DFT results

Crystal; Space group; Method; Remark; Formation energy per atom [eV atom⁻¹]; observed
rhombohedral TaSe₂H; R3m; rVV10; -; -0.7; -
Zr2TiSiO8; C222; DFT-r2SCAN; -; -3.3; -
tetragonal Rb₂KZrOF₅; I4mm; DFT-HSE06; -; -3.2; -
Cs2MoOCl5; I4mm; DFT-r2SCAN; -; -1.9; -
ilmenite-type ZnSiO₃; R3̄; SCAN+rVV10; -; -2.5; ZnSiO3 (phase not stated): formation enthalpy -1260 kJ/mol (298 K)
ScHf3C2S2; P3m1; DFT-r2SCAN; -; -1.6; -
cubic Sr₃InO; Pm3̄m; SevenNet-l3i5 (machine-learned potential); -; -1.3; -
CsZnBiBr6; P312; SevenNet-0 (machine-learned potential); -; -1.2; -
TaRhRuCu; F-43m; AM05; -; -0.2; -
TaTiSn2C4; P3m1; DFT-HSE06; -; 0.4; -
hexagonal Ti₆CSb₂; P6̄2m; r2SCAN+SOC; -; -0.5; -
Sn2Te2SeS; Pm; DFT-HSE06; doubtful: it includes the strain energy of another functional's geometry; -0.2; -
monoclinic Ag₃Au₃H₄F₂; Cm; DFT-PBEsol; -; -0.2; -
orthorhombic Mg₅S₃SeTe; Imm2; DFT-HSE06; -; -1.4; -
PtCu2In; P4/mmm; MACE-MPA-0 (machine-learned potential); -; -0.2; -
orthorhombic PdPt₅Ge₃; Amm2; AM05; doubtful: it includes the strain energy of another functional's geometry; -0.4; -